First-principles data

Co<sub>4</sub>Ge<sub>6</sub>Mn<sub>3</sub> [Cmm2] by DFT (r2SCAN) -> net magnetic moment 0.8 μB per atom
Be<sub>4</sub>GeTe<sub>5</sub> [P6<sub>3</sub>mc] by r2SCAN+rVV10 -> net magnetic moment 0.0 μB per atom
Bi<sub>2</sub>Cs<sub>4</sub>Mg [Pbca] by DFT (r2SCAN) -> net magnetic moment 0.0 μB per atom
Ag<sub>2</sub>Al<sub>2</sub>STe<sub>3</sub> [C2] by r2SCAN+rVV10 -> net magnetic moment 0.0 μB per atom
NaAlGe2Si [P3m1] by r2SCAN+rVV10 -> net magnetic moment 0.0 μB per atom
O<sub>6</sub>Sr<sub>4</sub>Ta [I4/mcm] by DFT (r2SCAN) -> net magnetic moment 0.0 μB per atom
BaHPSr [C2/m] by r2SCAN+rVV10 -> net magnetic moment 0.0 μB per atom
Ba3Pb2Be4Ti4O17 [C2] by DFT (r2SCAN) -> net magnetic moment 0.0 μB per atom
CuK<sub>5</sub>O<sub>4</sub> [C2/c] by r2SCAN+U -> net magnetic moment 0.0 μB per atom
Ba<sub>4</sub>Cs<sub>2</sub>Sn<sub>29</sub>Zn<sub>5</sub> [R3] by r2SCAN+rVV10 -> net magnetic moment 0.0 μB per atom
AlN<sub>3</sub>Ti<sub>4</sub> MAX phase by DFT (PBEsol) -> net magnetic moment 0.0 μB per atom
AsMn<sub>3</sub> [Cmcm] by DFT (r2SCAN) -> net magnetic moment 0.0 μB per atom